DFT results

Crystal	Symmetry	Case	Functional	Remark	Substitution energy [eV]
ordered BaIn2.5Ga1.5	C222	indium-site cadmium (site 2 of 4), 1 of 15 replaced	HSE06	-	0.01
Hg3Cd4MgS8	P3m1	mercury-site zinc (site 3 of 3), 1 of 9 replaced	PBEsol	-	-1.20
Sn4TaS6Se4	P3m1	tin-site indium (site 2 of 4), 1 of 12 replaced	r2SCAN	doubtful: it includes the strain energy of another functional's geometry	0.56
Pd5Ir	P-6m2	palladium-site silver (site 2 of 3), 1 of 45 replaced	PBEsol	-	-0.03
ZnIr4Ca2Ge3	C222	germanium-site gallium (5-fold site), 1 of 9 replaced	MACE-MPA-0 (machine-learned potential)	-	0.35
Sc2CS	P63/mmc	sulfur-site antimony, 1 of 8 replaced	HSE06	-	4.53
cubic titanium trialuminide	-	aluminum-site gold, 1 of 24 replaced	r2SCAN	-	-0.95
AlCuPt2	P4/mmm	aluminum-site nickel, 1 of 8 replaced	PET-OMat-S (machine-learned potential)	-	2.24